DFT results

r2SCAN meta-GGA predicts that ZnAuNi₂ in I4/mmm, No. 139 (-0.75% (001) biaxial strain) has a theoretical bandgap of 0.00 eV.